Formula & Theory & VBM of InSb relative to InOF [eV] \\
\hline
F-43m InSb(110) on Fddd InOF(011) & r²SCAN+rVV10 with HSE06 band edges & 3.05 \\